Calculated properties

In the lab, Sn (tetragonal, I41/amd) shows a bulk modulus of 57 GPa (isothermal). DFT (LDA) predicts that tin (Pm-3m) has a bulk modulus of 57 GPa.
rVV10 predicts that SnPtS<sub>2</sub>Se<sub>2</sub> (C2/m) has a bulk modulus of 38 GPa.
SevenNet-0 (machine-learned potential) gives MoWO<sub>5</sub> (Amm2) a bulk modulus of 162 GPa.
DFT-PBEsol gives YPb<sub>3</sub> (Pm-3m) a bulk modulus of 57 GPa.
SevenNet-l3i5 (machine-learned potential) predicts that Ga<sub>6</sub>AlP<sub>3</sub>As<sub>4</sub> (R3m) has a bulk modulus of 65 GPa.
PET-OMat-S (machine-learned potential) gives HfZrCN (P4/mmm) a bulk modulus of 238 GPa.
PET-OMAD-S (machine-learned potential) predicts that GaBAsSb (Immm) has a bulk modulus of 82 GPa.
RPBE gives cupric oxide (P4<sub>2</sub>/mmc) a bulk modulus of 131 GPa.
DFT-PBEsol predicts that Li3Ag (P63/mmc) has a bulk modulus of 27 GPa.
In experiments on AlAs (zincblende, F-43m), the bulk modulus is 77 GPa. PBE+D4 predicts that wurtzite aluminum arsenide (P6<sub>3</sub>mc) has a bulk modulus of 74 GPa.
PET-OMat-S (machine-learned potential) predicts that PdCo<sub>2</sub>Ni (Pmm2) has a bulk modulus of 175 GPa.
PET-MAD-S 1.6 (machine-learned potential) gives CsCl-type LaHg (Pm-3m) a bulk modulus of 51 GPa.